{"formula": "PtSi3/a-HfO2", "xc": "r²SCAN with HSE06 band edges", "remark": "a learned potential made the glass; doubtful", "p-type barrier height [eV]": 4.07}